First-principles data

Crystal; Theory; Result
Cu Σ5(310) GB with Zr; PBE; "separation work 3.25 J m-2; embrittling potency ΔE_emb -1.30 eV per solute; E_seg of the least bound solute -1.80 eV; GB excess volume 1.11 angstrom"
TiC/HfO₂(1.8 nm)/SiO₂(0.7 nm) MOS structure whose oxygen and contact planes respectively contain 1 N and 4 Hf; PBEsol; separation work 5.43 J m-2